When Sn3Si4Ge7 (space group Cm) is calculated with GFN1-xTB (tight binding), the shear modulus (Hill average) is 31.47 GPa and the Young's modulus (Hill average) is 82.22 GPa.
We ran PBE on SrAlInS4 (space group Ama2) and found that its density is 3.337 g/cm³, its mean distance to the nearest neighbour is 2.425 Å, its lattice constant a is 10.67 Å, its lattice constant b is 10.57 Å, its lattice constant c is 6.311 Å and its mean distance from In to its 4 nearest neighbours is 2.503 Å.
When Ge substituting for Sb (site 2 of 5) in InAl4Sb5 (space group Cm) (1 in 15) is calculated with LDA (remark: doubtful: it includes the strain energy of another functional's geometry), the substitution energy is 0.8 eV.
When the (11-20) PbSnSSe surface (space group R3m) (4.3 Å thick film) is calculated with PBE, the mean distance to the nearest neighbour is 2.694 Å, the distance between the film's outermost nuclei is 2.097 Å and the shortest distance between two atoms is 2.625 Å.